First-principles data

As2S3 (P31, no. 144) (temperature: 600, bands: hse06, doping: 21) was studied in Boltzmann transport with scattering in proportion to the density of states (r2SCAN's bands fitted to HSE06's, with spin-orbit coupling), where its Seebeck coefficient with 10²¹ electrons per cm³ at 600 K, with scattering in proportion to the density of states equals -23 μV/K and its Seebeck coefficient with 10²¹ holes per cm³ at 600 K, with scattering in proportion to the density of states equals -7 μV/K.
orthorhombic GeS (Pnma) was studied in Boltzmann transport with scattering in proportion to the density of states (r2SCAN's bands fitted to HSE06's, with spin-orbit coupling), where its Seebeck coefficient with 10²¹ electrons per cm³ at 600 K, with scattering in proportion to the density of states equals -65 μV/K and its Seebeck coefficient with 10²¹ holes per cm³ at 600 K, with scattering in proportion to the density of states equals 57 μV/K.
Ca2ReAgH6 (Fm-3m, no. 225) (temperature: 600, bands: hse06, doping: 21) was studied in Boltzmann transport with scattering in proportion to the density of states (r2SCAN's bands fitted to HSE06's, with spin-orbit coupling), where its Seebeck coefficient with 10²¹ electrons per cm³ at 600 K, with scattering in proportion to the density of states equals -56 μV/K and its Seebeck coefficient with 10²¹ holes per cm³ at 600 K, with scattering in proportion to the density of states equals 170 μV/K.
Li3Ti3Ta2Co5Ge5 (R3m, no. 160) (temperature: 600, bands: hse06, doping: 21) was studied in Boltzmann transport with scattering in proportion to the density of states (r2SCAN's bands fitted to HSE06's, with spin-orbit coupling), where its Seebeck coefficient with 10²¹ electrons per cm³ at 600 K, with scattering in proportion to the density of states equals -140 μV/K and its Seebeck coefficient with 10²¹ holes per cm³ at 600 K, with scattering in proportion to the density of states equals 113 μV/K.
Within Boltzmann transport with scattering in proportion to the density of states (r2SCAN's bands fitted to HSE06's, with spin-orbit coupling), As4S4 (I-42m, no. 121) (temperature: 600, bands: hse06, doping: 21) is found to have a Seebeck coefficient with 10²¹ electrons per cm³ at 600 K, with scattering in proportion to the density of states of 38 μV/K and a Seebeck coefficient with 10²¹ holes per cm³ at 600 K, with scattering in proportion to the density of states of 14 μV/K.
Within Boltzmann transport with scattering in proportion to the density of states (r2SCAN's bands fitted to HSE06's, with spin-orbit coupling), NaTlGa2Te4 (P4/mcc) (temperature: 600, bands: hse06, doping: 21) is found to have a Seebeck coefficient with 10²¹ electrons per cm³ at 600 K, with scattering in proportion to the density of states of 13 μV/K and a Seebeck coefficient with 10²¹ holes per cm³ at 600 K, with scattering in proportion to the density of states of 60 μV/K.